Simulation summary

Crystal  System  Functional  Result
gaseous SnCl3(OH)  -  PBE0-D3(BJ)  molecular dipole 1.30 D; HOMO energy, E_HOMO -9.65 eV; theoretical HOMO/LUMO gap, ΔEH-L 6.81 eV; ZPE 43.5 kJ mol⁻¹; standard-state entropy at 298 K 394 J/(mol K); strongest IR band position (harmonic) 402 cm^-1
gaseous Ti(CH3)Cl3  -  ωB97X-D3(BJ)  μ_tot 1.74 D
gaseous [Hf(vinyl)4]2  -  PBE0-D3(BJ)  molecular dipole 1.19 D; HOMO energy, E_HOMO -6.88 eV; theoretical HOMO/LUMO gap, ΔEH-L 4.98 eV; ZPE 866.1 kJ mol⁻¹; standard-state entropy at 298 K 773 J/(mol K); strongest IR band position (harmonic) 3095 cm^-1
two-atom system of uncharged Ti and Ga in free space  lowest state found, a positive value means Ga is the positive end of the dipole  scalar-relativistic r2SCAN  electric dipole moment μ(r = 2 Å) -2.10 D; electric dipole moment μ(r = 2.2 Å) -2.52 D
gaseous AuMe(CO)  name: carbonyl(methyl)gold  ωB97M-V without VV10//ωB97X-D3(BJ)  μ_tot 2.12 D
gaseous GaH2(CF3)  -  PBE0-D3(BJ)  molecular dipole 2.36 D; HOMO energy, E_HOMO -8.68 eV; theoretical HOMO/LUMO gap, ΔEH-L 6.39 eV; ZPE 69.9 kJ mol⁻¹; standard-state entropy at 298 K 340 J/(mol K); strongest IR band position (harmonic) 1080 cm^-1
gaseous NiBr2  -  PBE0-D3(BJ)  molecular dipole 0.00 D; HOMO energy, E_HOMO -8.67 eV; theoretical HOMO/LUMO gap, ΔEH-L 4.19 eV; ZPE 4.6 kJ mol⁻¹; standard-state entropy at 298 K 305 J/(mol K); strongest IR band position (harmonic) 418 cm^-1
gaseous Ca(OEt)2  -  PBE0-D3(BJ)  molecular dipole 0.28 D; HOMO energy, E_HOMO -6.49 eV; theoretical HOMO/LUMO gap, ΔEH-L 5.22 eV; ZPE 362.8 kJ mol⁻¹; standard-state entropy at 298 K 443 J/(mol K); strongest IR band position (harmonic) 1203 cm^-1
gaseous [PbF2]2  -  PBE0-D3(BJ)  molecular dipole 0.03 D; HOMO energy, E_HOMO -8.81 eV; theoretical HOMO/LUMO gap, ΔEH-L 6.79 eV; ZPE 18.1 kJ mol⁻¹; standard-state entropy at 298 K 417 J/(mol K); strongest IR band position (harmonic) 374 cm^-1
gaseous MoI5  name: molybdenum pentaiodide  ωB97M-V without VV10//ωB97X-D3(BJ)  μ_tot 2.10 D
gaseous Ta(NtBu)(NMe2)  name: (tert-butylimido)(dimethylamido)tantalum  ωB97M-V without VV10//ωB97X-D3(BJ)  μ_tot 2.38 D
gaseous Ta(C2H5)Br4  -  ωB97X-D3(BJ)  μ_tot 1.74 D
gaseous WCl(OH)5  -  PBE0-D3(BJ)  molecular dipole 0.89 D; HOMO energy, E_HOMO -8.56 eV; theoretical HOMO/LUMO gap, ΔEH-L 5.46 eV; ZPE 185.1 kJ mol⁻¹; standard-state entropy at 298 K 425 J/(mol K); strongest IR band position (harmonic) 658 cm^-1
gaseous InEt  name: ethylindium  ωB97M-V without VV10//ωB97X-D3(BJ)  μ_tot 0.26 D
two-atom system of uncharged Be and Zr in free space  lowest state found, a positive value means Zr is the positive end of the dipole  scalar-relativistic r2SCAN  electric dipole moment μ(r = 0.8 Å) 3.58 D; electric dipole moment μ(r = 0.9 Å) 3.98 D; electric dipole moment μ(r = 1 Å) 4.23 D; electric dipole moment μ(r = 1.1 Å) 4.34 D; electric dipole moment μ(r = 1.2 Å) 4.31 D; electric dipole moment μ(r = 1.3 Å) 4.14 D
two-atom system of uncharged As and Y in free space  lowest state found, a positive value means Y is the positive end of the dipole  scalar-relativistic r2SCAN  electric dipole moment μ(r = 0.3 Å) -0.52 D; electric dipole moment μ(r = 0.35 Å) -3.77 D; electric dipole moment μ(r = 0.4 Å) 2.30 D; electric dipole moment μ(r = 0.45 Å) 2.47 D; electric dipole moment μ(r = 0.5 Å) 2.08 D; electric dipole moment μ(r = 0.6 Å) 3.18 D
gaseous [PbH2]2  -  PBE0-D3(BJ)  molecular dipole 0.01 D; HOMO energy, E_HOMO -6.52 eV; theoretical HOMO/LUMO gap, ΔEH-L 4.18 eV; ZPE 61.1 kJ mol⁻¹; standard-state entropy at 298 K 327 J/(mol K); strongest IR band position (harmonic) 1186 cm^-1
gaseous AlMe(NHtBu)  name: (tert-butylamido)(methyl)aluminium  ωB97M-V without VV10//ωB97X-D3(BJ)  μ_tot 0.76 D
gaseous Al3(NMe2)3H6  from the crystal with space group P21/c, 4 formula units per primitive cell  rev-vdW-DF2  total dipole moment μ_tot 3.64 D; lowest harmonic vibrational frequency 74 cm^-1; d_avg(Al–N) 1.967 angstrom
gaseous Al(iBu)2  name: diisobutylaluminium  ωB97M-V without VV10//ωB97X-D3(BJ)  μ_tot 0.44 D
gaseous Ru(CO)3(NMe3)  name: tricarbonyl(trimethylamine)ruthenium  ωB97M-V without VV10//ωB97X-D3(BJ)  μ_tot 6.20 D
an isolated pair of neutral Mg and Ta atoms  lowest electronic state found, positive if the Ta end is positive  scalar-relativistic r2SCAN  electric dipole moment μ(r = 0.25 Å) 1.65 D; electric dipole moment μ(r = 0.3 Å) 1.56 D; electric dipole moment μ(r = 0.35 Å) 1.33 D; electric dipole moment μ(r = 0.4 Å) 1.07 D; electric dipole moment μ(r = 0.45 Å) 0.43 D; electric dipole moment μ(r = 0.5 Å) -0.40 D
gaseous CoCp(cod)  cod: 1,5-cyclooctadiene  PBE0-D3(BJ)  molecular dipole 0.09 D; HOMO energy, E_HOMO -5.48 eV; theoretical HOMO/LUMO gap, ΔEH-L 5.13 eV; ZPE 704.6 kJ mol⁻¹; standard-state entropy at 298 K 450 J/(mol K); strongest IR band position (harmonic) 3005 cm^-1
gaseous BCl2I  -  ωB97X-D3(BJ)  μ_tot 0.08 D